Computed values

compound  theory  remark  result
elementary step H2O(ads) + Cl(ads) → HCl(ads) + OH(ads) on the Si-terminated (111) surface of CoSi2  harmonic transition-state theory on rev-vdW-DF2  this method missed its lab check on barriers; no saddle was found on the path  log10 kb (s⁻¹ per site, unit coverages) at 300 °C 13.1
surface decomposition of Ti(CH3)Cl3* to Ti(CH3)Cl2* + Cl* on the Si termination of TiSi2(111) in the C54 phase  harmonic transition-state theory on optB88-vdW//rev-vdW-DF2  the same calculation in rev-vdW-DF2 missed its lab check on barriers; a pose that displaces a surface atom is lower  log10 kb (s⁻¹ per site, unit coverages) at 300 °C 8.9
the reaction Mo(NH2)(OH)* → MoO(NH2)* + H* on Mo/N-terminated β-Mo2N(001)  harmonic transition-state theory on optB88-vdW//rev-vdW-DF2  the same calculation in rev-vdW-DF2 missed its lab check on barriers  log10 kb (s⁻¹ per site, unit coverages) at 300 °C -0.6
the reaction Al(C2H5)3* + TiBr4* → Al(C2H5)3Br* + TiBr3* on Al-terminated Al3Ti(110)  harmonic transition-state theory on optB88-vdW//rev-vdW-DF2  the same calculation in rev-vdW-DF2 missed its lab check on barriers; the program warned about an electronic state; the saddle is only one stage's, and another may be higher; DFT didn't follow the whole path; a reactant or product has no intact minimum  log10 kb (s⁻¹ per site, unit coverages) at 300 °C 10.7
PH3* → PH2* + H* on Mo(110)  harmonic transition-state theory on r²SCAN+rVV10//rev-vdW-DF2  the same calculation in rev-vdW-DF2 missed its lab check on barriers; no saddle, as the path falls straight to the products; a reactant or product has no intact minimum; further bonds break past the saddle  log10 kb (s⁻¹ per site, unit coverages) at 300 °C 2.7
SiCl3CH3* → SiCl2CH3* + Cl* on Ru(0001)  harmonic transition-state theory on RPBE//rev-vdW-DF2  -  log10 kb (s⁻¹ per site, unit coverages) at 300 °C -7.2; log10 of the fraction of gas-phase collisions with the surface that lead to reaction at 300 °C -13.4
the reaction Mo(PF3)4* → Mo(PF3)3* + PF3* on Si-terminated tetragonal MoSi2(112)  harmonic transition-state theory on rev-vdW-DF2  this method missed its lab check on barriers  log10 kb (s⁻¹ per site, unit coverages) at 300 °C 4.9
decomposition SiH2I2* → SiHI2* + H* over Ni-terminated δ-Ni2Si(100), indexed with b < a < c  harmonic transition-state theory on RPBE//rev-vdW-DF2  it probably has a faster way to split  log10 kb (s⁻¹ per site, unit coverages) at 300 °C 9.2; log10 of the fraction of gas-phase collisions with the surface that lead to reaction at 300 °C 0.0